Calculated properties

crystal & space group & system & method & ionization energy [eV] \\
\hline
(010) monoclinic Ga$_3$AlPAs$_3$ surface & Cm & 9.9 Å thick film & GGA-PBEsol & 5.11 \\